transition-state theory on HSE06-D3(BJ)//r2SCAN+rVV10 predicts that MoCl5 adsorbed on a full inhibitor layer of HCOOH (bound by HCOOH + OH* → CHO2* + H2O; 4.5 per nm²) on amorphous Al₂O₃ surface with an OH density of 7.2 nm⁻² (1.11 nm² supercell, gas pressure 10 Pa) (remark: not checked against measurements; one patch of a glass that a learned potential made; the slab has a lower form; with estimated vibrations) has a log10 of the equilibrium fractional coverage by the intact molecule, ignoring reactions (400 °C) of -3.7. transition-state theory on optB88-vdW//r2SCAN+rVV10 gives tetrakis(tert-butoxo)hafnium adsorbed on a full inhibitor layer of ethanol (bound by EtOH → C2H5O* + ½ H2; 5.7 per nm²) on bare Ru(0001) surface (1.57 nm² supercell, gas pressure 10 Pa) (remark: not checked against measurements; with estimated vibrations) a log10 of the equilibrium fractional coverage by the intact molecule, ignoring reactions (250 °C) of -6.9. transition-state theory on r2SCAN+rVV10 gives butanethiol adsorbed on bare Cu(111) surface (0.88 nm² supercell, gas pressure 10 Pa) a log10 of the equilibrium fractional coverage by the intact molecule, ignoring reactions (250 °C) of -2.7. transition-state theory on optB88-vdW//r2SCAN+rVV10 predicts that H2 adsorbed on a-SiO₂ (4.1 OH/nm²) bearing O-WF₅* from O-H* + WF₆ → O-WF₅* + HF (1.45 nm² supercell, gas pressure 10 Pa) (remark: not checked against measurements; one patch of a glass that a learned potential made; the reference surface relaxed to a lower form; the slab has a lower form) has a log10 of the equilibrium fractional coverage by the intact molecule, ignoring reactions (250 °C) of -7.5. transition-state theory on r2SCAN+rVV10 gives isopropoxodimethylaluminium adsorbed on amorphous HfO2 with 6.7 OH per nm² (1.19 nm² cell, gas at 10 Pa) (remark: not checked against measurements; includes a rearrangement of the surface; one patch of a glass that a learned potential made) a log10 of the equilibrium fractional coverage by the intact molecule, ignoring reactions (250 °C) of 0.0. transition-state theory on optB88-vdW//r2SCAN+rVV10 gives tetrakis(dimethylamido)hafnium adsorbed on a full inhibitor layer of butanoic acid (bound by nPrCOOH + NH2* → C4H7O2* + NH3; 4.3 per nm²), less one molecule per cell, on a-Si₃N₄ slab terminated by NH₂ (4.3 nm⁻²) and NH (4.3 nm⁻²) (1.16 nm² supercell, gas pressure 10 Pa) (remark: not checked against measurements; one patch of a glass that a learned potential made; the slab has a lower form; with estimated vibrations) a log10 of the equilibrium fractional coverage by the intact molecule, ignoring reactions (250 °C) of -6.7. transition-state theory on r2SCAN+rVV10 gives bis(ethylcyclopentadienyl)ruthenium adsorbed on a full inhibitor layer of ethanol (bound by EtOH → C2H5O* + ½ H2; 6.7 per nm²), less one molecule per cell, on bare W(110) surface (1.48 nm² supercell, gas pressure 10 Pa) (remark: not checked against measurements; the reference layer relaxed to a lower form; with estimated vibrations) a log10 of the equilibrium fractional coverage by the intact molecule, ignoring reactions (250 °C) of -9.3. transition-state theory on r2SCAN+rVV10 predicts that tricarbonyl(cycloheptatriene)molybdenum adsorbed on a full inhibitor layer of bis(dimethylamino)dimethylsilane (bound by SiMe2(NMe2)2 → SiC6H17N2* + ½ H2; 2.0 per nm²) on bare Mo(110) (1.54 nm² cell, gas at 10 Pa) (remark: not checked against measurements; it binds more strongly between the inhibitors; with estimated vibrations) has a log10 of the equilibrium fractional coverage by the intact molecule, ignoring reactions (250 °C) of -7.9.